Q: What does rev-vdW-DF2 give for cyclododecasulfur (sulfur) (biaxially strained by -3% in the (001) plane)?
A: The E_strain is 4.373 meV atom⁻¹ and the average in-plane stress (tensile positive) is -0.892 GPa.

Task: estimate the DFT-r2SCAN result for copper germanium selenide [Cc] (+2.4% shear deformation between [100] and [010]).
Answer: E_strain 1.337 meV atom⁻¹ and shear stress component 0.820 GPa

Task: estimate the DFT-PBEsol result for YSc2Pd3 [P4/mmm] (biaxially strained by -1.6% in the (001) plane) (remark: doubtful).
Answer: E_strain 6.028 meV atom⁻¹

Task: estimate the PET-OMAD-S (machine-learned potential) result for Rb3Cs3Cd6AsP5 [P31m] (uniaxial strain ∥ [1-100]: -1.5%).
Answer: E_strain 1.435 meV atom⁻¹ and uniaxial stress (+ tensile, − compressive) -0.949 GPa

Task: estimate the DFT-r2SCAN result for LuScMn4C4 [F222] (+3.6% biaxial strain in the (001) plane, other dimensions held) (remark: doubtful).
Answer: E_strain 46.95 meV atom⁻¹

Task: estimate the PET-OMAD-S+D3(BJ) (machine-learned potential) result for C6H8N10O10 [P-1] (+1% biaxial strain parallel to (001), zero out-of-plane strain).
Answer: E_strain 0.378 meV atom⁻¹ and average in-plane stress (tensile positive) 0.607 GPa

Q: What does DFT-r2SCAN give for Co2Ag2Ir3 [Cm] (biaxially strained by +1.6% in the (001) plane) (remark: doubtful)?
A: The E_strain is 4.852 meV atom⁻¹ and the average in-plane stress (tensile positive) is 3.341 GPa.

Task: estimate the SevenNet-0 (machine-learned potential) result for V3Cr5 [P4/mmm] (+2% biaxial strain in the (110) plane, other dimensions held).
Answer: E_strain 12.84 meV atom⁻¹ and average in-plane stress (tensile positive) 7.664 GPa

Task: estimate the SevenNet-0 (machine-learned potential) result for CrMnPt6 [P4/mmm] (+2% biaxial strain parallel to (110), zero out-of-plane strain).
Answer: E_strain 16.35 meV atom⁻¹ and average in-plane stress (tensile positive) 8.174 GPa

Q: What does DFT-r2SCAN give for In2Ga2GeO8 [C2/m] (biaxially strained by -2% in the (001) plane)?
A: The E_strain is 9.104 meV atom⁻¹ and the average in-plane stress (tensile positive) is -5.600 GPa.

Q: What does r²SCAN+D3(BJ) give for Ga5Al3Se5S3 [P3m1] (-0.75% uniaxial strain along [1-100])?
A: The E_strain is 0.444 meV atom⁻¹ and the uniaxial stress (+ tensile, − compressive) is -0.763 GPa.

Q: What does DFT-r2SCAN give for CaRhO6Br [P312] (+1.2% biaxial strain in the (0001) plane)?
A: The E_strain is 3.326 meV atom⁻¹ and the average in-plane stress (tensile positive) is 3.717 GPa.